Simulation summary

PET-OMAD-S (machine-learned potential) gives KCuTe in P4/nmm a ΔHf of -0.50 eV atom⁻¹.